DFT results

- GaRbPH [P3m1]: MS2 mean atomic volume 21.7 Å³ per atom
- discandium trisulfide (Sc2S3) [R-3c], +0.8% biaxial strain in the (11-20) plane: GGA-PBEsol lowest optical-branch frequency at the BZ center (negative for an imaginary mode) 107.6 cm-1, one-third of the trace of the high-frequency dielectric tensor 8.765, n_∞ (orientational average) 2.961
- Hf2AgNi [Amm2]: GGA-PBEsol ν_VRH 0.395, longitudinal wave velocity of the polycrystalline aggregate 3.852 km s⁻¹, speed of sound (shear waves, polycrystal) 1.602 km s⁻¹, elastic-constant Debye temperature T_D 207.7 K
- Sc2PAs [R-3m]: PET-OMAD-S (machine-learned potential) bulk elastic modulus 90 GPa
- Hg3Mg2OTe4 [R3m]: GGA-PBEsol mean atomic volume 30.4 Å³ per atom
- BaSrNi4 [Immm]: r²SCAN+rVV10 mean atomic volume 20.4 Å³ per atom
- Bi2Te2O7 [C2/m]: MACE-MPA-0 (machine-learned potential) bulk elastic modulus 21 GPa
- InAlSc2YN5 [Cm]: B3PW91 theoretical band gap 2.38 eV
- SnPbSe2 [R3m]: LDA mean atomic volume 27.2 Å³ per atom
- NaBC [P-6m2]: PET-OMAD-S (machine-learned potential) mean atomic volume 9.5 Å³ per atom
- Y4MgZn [P4/mmm]: rSCAN (remark: doubtful: it includes the strain energy of another functional's geometry) ΔH_f -0.15 eV per atom
- Mo2V [I4/mmm]: GGA-PBEsol elastic-constant Debye temperature T_D 461.9 K